{"compound": "amorphous-phase InGaZnO4", "system": "H atom (of a hydroxyl; nearest O at 0.975 and 2.06 Å; its O has Ga at 1.92 Å (which has 4 O), In at 2.22 Å (6 O)) at interstitial H (charge -1; as a hydroxyl; nearest metals Ga at 2.4 Å, Zn at 2.7 Å, In at 2.7 Å, Ga at 2.9 Å and Ga at 3.0 Å)", "method": "LAK on r2SCAN geometries", "remark": "such values missed their lab check, which had only other elements; a learned potential made the glass; metals trap two of the electrons, and in HSE06 such forms are almost never as stable as charge +1; includes a lasting rearrangement of the glass", "²H quadrupole coupling C_Q (eQV_zz/h) [MHz]": 0.267, "asymmetry parameter η of the electric field gradient tensor": 0.08}